Computed values

* BaSr8Ca4 (I4/m), (100) surface, 22.1 Å film: SevenNet-l3i5 (machine-learned potential) surface energy 0.18 J/m²
* monoclinic In3GaAl4Sb8 (Pm, monoclinic), neutral missing Sb atom (V_{Sb}) (site 1 of 8), 32-atom simulation cell, with respect to the elemental phases: PBEsol E_form 1.99 eV
* tetragonal BaTa2O6 (P4/mmm, tetragonal), neutral missing O atom (V_{O}) (6-fold site), supercell of 36 atoms: HSE06 (remark: doubtful: the moment doesn't fit the electron count, so bands are partly filled on this k-mesh) calculated maximum bandgap in the neighbourhood of the Fermi energy 2.806 eV, calculated energy of the lowest unoccupied state relative to the highest occupied state 0.000 eV, total magnetic moment per cell 1 μB, largest atomic spin magnetic moment 0.030 μB [experimental value: undoped BaTa2O6 (orthorhombic): band gap 4.1 eV]
* Cu3As2O8 (P-1): HSE06 (remark: not the ground state) calculated maximum bandgap in the neighbourhood of the Fermi energy 3.337 eV, calculated energy of the lowest unoccupied state relative to the highest occupied state 3.337 eV, largest atomic spin magnetic moment 0.788 μB
* TiNb (P4/nmm): PET-OMAD-S (machine-learned potential) E_f 0.05 eV atom⁻¹
* antifluorite Mg2Si: PBEsol cell parameter a 6.326 Å [experimental value: a = 6.351 Å]
* orthorhombic MgAlNO (Pca21, orthorhombic), Cu atom occupying a Mg lattice site (Cu_{Mg}), 1 in every 8 substituted: r2SCAN total magnetic moment per cell 1 μB, largest atomic spin magnetic moment 0.568 μB
* orthorhombic VPd2Cu (Cmmm, orthorhombic): r2SCAN cell parameter a 3.868 Å, b lattice parameter 3.875 Å, cell length c 7.273 Å, ρ 9.972 g/cc, average nearest-neighbor distance 2.653 Å, Cu–neighbour distance averaged over the 12 closest atoms 2.682 Å